Calculated properties

Formula & Space group & System & Theory & Result \\
\hline
CaLa$_{2}$CoO$_{6}$ & R$\bar{3}$ & Ca$_{\mathrm{La}}^{×}$, 30-atom host supercell, chemical potentials taken from the elemental phases & DFT (PBEsol) & formation energy 2.65 eV \\
WMoSe2Te2 & P-3m1 & As substituting for Te (site 2 of 2), 1 in 16 & r2SCAN+D3(BJ) & substitution energy 0.66 eV \\
Mg9In2Sn & P4/mmm & Cd substituting for Mg (site 1 of 4), 1 in 36 & r2SCAN+D3(BJ) & substitution energy 0.20 eV \\
U$_{2}$SO$_{3}$Cl$_{4}$ & R3m & - & rVV10 & formation energy -2.20 eV per atom \\